Compound & System & Theory & Remark & Hill bulk modulus, B_H [GPa] & Isotropic aggregate shear modulus, (G_V + G_R)/2 [GPa] \\
\hline
P42/nmc La:HfO₂ (12.5% La on the cation sublattice, 3.12% compensating V_O on the O sublattice, dopants filling adjacent (010) cation planes in sequence, indexed in the polar-phase cell) & variable-cell relaxation to zero stress, Hf₂₈La₄O₆₂ supercell & r²SCAN+rVV10 & not checked against measurements; the tetragonal cell is distorted, and is tetragonal only on average & 212 & 78 \\